Calculations on neutral V<sub>Al</sub> in rhombohedral Mg<sub>2</sub>GaAl<sub>3</sub>O<sub>8</sub> (R-3m, rhombohedral) (28 atoms per supercell) with r²SCAN+D3(BJ) yield a M<sub>tot</sub> per cell of 3 μ_B and a largest single-site spin moment (m<sub>max</sub>) of 0.489 μ_B. Calculations on neutral V<sub>Mg</sub> (next to 4 Te) in monoclinic Mg<sub>2</sub>Zn<sub>3</sub>SeTe<sub>4</sub> (Cm, monoclinic) (30 atoms per supercell) with DFT-PBE (remark: doubtful) yield a M<sub>tot</sub> per cell of 0.240 μ_B and a largest single-site spin moment (m<sub>max</sub>) of 0.050 μ_B. Calculations on In<sub>V</sub> (next to 3 Se and 3 Te) in trigonal V<sub>2</sub>S<sub>2</sub>SeTe (P3m1, trigonal) (In doping level: 8.33%) with HSE03 yield a M<sub>tot</sub> per cell of 13.79 μ_B and a largest single-site spin moment (m<sub>max</sub>) of 1.809 μ_B. With PBE+D3(BJ), we obtain for P<sub>Se</sub> (site 1 of 3) in triclinic HfSn<sub>4</sub>S<sub>7</sub>Se<sub>3</sub> (P1, triclinic) (sublattice concentration 1/6) (remark: doubtful: the moment doesn't fit the electron count, so bands are partly filled on this k-mesh) a M<sub>tot</sub> per cell of 0.888 μ_B and a largest single-site spin moment (m<sub>max</sub>) of 0.144 μ_B. With DFT-PBEsol, we obtain for Al<sub>Si</sub> (site 3 of 8) in trigonal SiGe (P3m1, trigonal) (sublattice concentration 1/24) (remark: doubtful) a M<sub>tot</sub> per cell of 0.259 μ_B and a largest single-site spin moment (m<sub>max</sub>) of 0.012 μ_B. Calculations on a neutral P-on-Zn antisite in BaZnPF (P4/nmm) (32-atom cell) with DFT-PBE (remark: doubtful) yield a M<sub>tot</sub> per cell of 0.186 μ_B and a largest single-site spin moment (m<sub>max</sub>) of 0.025 μ_B. Calculations on H substituting for F in VF2 (P42/mnm) (under +0.5% of biaxial strain in the (001) plane, 1 in 16) with PW91 yield a M<sub>tot</sub> per cell of 24 μ_B and a largest single-site spin moment (m<sub>max</sub>) of 2.721 μ_B. With WC, we obtain for Ge<sub>Al</sub> (site 1 of 3) in akdalaite (HAl<sub>5</sub>O<sub>8</sub>) (sublattice concentration 1/10) (remark: doubtful) a M<sub>tot</sub> per cell of 0.125 μ_B and a largest single-site spin moment (m<sub>max</sub>) of 0.036 μ_B.